Simulation summary

Task: estimate the ωB97M(2)//PBE0-D3(BJ) result for the gas-phase reaction WO2I2 → WO2I + I.
Answer: BDE at 298 K 318.8 kJ/mol

Q: What does CCSD(T)//PBE0-D3(BJ) give for the gas-phase reaction Zn(acac)2(OH2) → Zn(acac)2 + H2O (acac: acetylacetonato) (remark: not checked against measurements; a ligand is only loosely held)?
A: The BDE at 298 K is 23.1 kJ/mol.

Task: estimate the CCSD(T)//PBE0-D3(BJ) result for the gas-phase reaction Sr(EtCp)2 → Sr(EtCp) + EtCp (remark: not checked against measurements).
Answer: BDE at 298 K 377.2 kJ/mol

Task: estimate the r2SCAN-D4//PBE0-D3(BJ) result for the gas-phase reaction ScCl2(OtBu) → ScCl2 + OtBu (remark: not checked against measurements).
Answer: BDE at 298 K 483.5 kJ/mol

Task: estimate the CCSD(T)//PBE0-D3(BJ) result for the gas-phase reaction CdCl → Cd + Cl.
Answer: BDE at 298 K 172.2 kJ/mol

Task: estimate the ωB97M-V//PBE0-D3(BJ) result for the gas-phase reaction Ru(hfac)2(CO)2 → Ru(hfac)(CO)2 + hfac (hfac: hexafluoroacetylacetonato) (remark: not checked against measurements).
Answer: BDE at 298 K 336.8 kJ/mol, reaction Gibbs energy, Δ_rG, at T = 298 K and p = 1 bar 265 kJ/mol, reaction Gibbs energy, Δ_rG, at T = 500 K and p = 1 bar 215 kJ/mol and reaction Gibbs energy, Δ_rG, at T = 700 K and p = 1 bar 165 kJ/mol

Task: estimate the ωB97M(2)//PBE0-D3(BJ) result for the gas-phase reaction SiMeF3 → SiMeF2 + F.
Answer: BDE at 298 K 682.3 kJ/mol

Q: What does PBE0-D3(BJ) give for the gas-phase reaction SnH2Me2 → SnH2Me + Me?
A: The BDE at 298 K is 282.3 kJ/mol and the molar reaction entropy Δ_rS_m at 298 K and 1 bar is 160 J/(mol K).

Q: What does r2SCAN-D4//PBE0-D3(BJ) give for the gas-phase reaction RuCpEt(CO)2 → RuCpEt(CO) + CO (remark: this method missed its lab check)?
A: The BDE at 298 K is 174.4 kJ/mol.

Task: estimate the CCSD(T)//PBE0-D3(BJ) result for the gas-phase reaction GeMe3(OH) → GeMe2(OH) + Me.
Answer: BDE at 298 K 338.4 kJ/mol

Task: estimate the ωB97M(2)//PBE0-D3(BJ) result for the gas-phase reaction IrCl4 → IrCl3 + Cl (remark: not checked against measurements; a ground state's spin is unsure).
Answer: BDE at 298 K 220.3 kJ/mol

Q: What does PBE0-D3(BJ) give for the gas-phase reaction HfCp2(NEtMe)2 → HfCp2(NEtMe) + NEtMe (remark: not checked against measurements)?
A: The BDE at 298 K is 296.2 kJ/mol and the molar reaction entropy Δ_rS_m at 298 K and 1 bar is 226 J/(mol K).